First-principles data

When Gd2Co7-type Y2Ni7 is calculated with r2SCAN, the shear modulus is 64 GPa and the Young's modulus is 169 GPa.

We ran r2SCAN on tetragonal Be1 Cu2 Si1 Te4 (I-4, no. 82) and found that its shear modulus is 33 GPa and its Young's modulus is 83 GPa.

When orthorhombic Al3 Sc7 (Immm, no. 71) is calculated with PBEsol, the shear modulus is 25 GPa and the Young's modulus is 66 GPa.

When cubic Cu3 O12 Ru4 Y1 (Im-3, no. 204) is calculated with r2SCAN, the shear modulus is 88 GPa and the Young's modulus is 235 GPa.